r²SCAN run on Au3 Ca1 Si1 (P4/nmm, no. 129) finished: Au 5d PDOS per atom integrated over occupied states = 9.7, centroid of the occupied Au 5d PDOS (EF = 0) = -5.03 eV, Si 3p PDOS per atom integrated over occupied states = 3.4, centroid of the occupied Si 3p PDOS (EF = 0) = -3.95 eV
r²SCAN run on Pd2 Rh3 Ta3 (Pmmm, no. 47) finished: theoretical band-gap energy (incl. SOC) = 0.00 eV
r2SCAN shifted to the HSE06 gap run on K4 Na2 O6 Te1 (P21/c, no. 14) finished: photon energy at which the direct absorption coefficient reaches 1 μm⁻¹ = 4.88 eV, theoretical offset of the absorption onset above the band gap = 0.74 eV, photon energy at which the direct absorption coefficient reaches 10 μm⁻¹ = 5.39 eV, α_dir(589 nm) = 0.00 per μm, maximum theoretical PV efficiency for a 0.5-micrometer-thick absorber (direct absorption only) = 0.0 %
r²SCAN run on LaCuSnSeS2 (Cmcm) finished: bulk modulus (K) = 45.1 GPa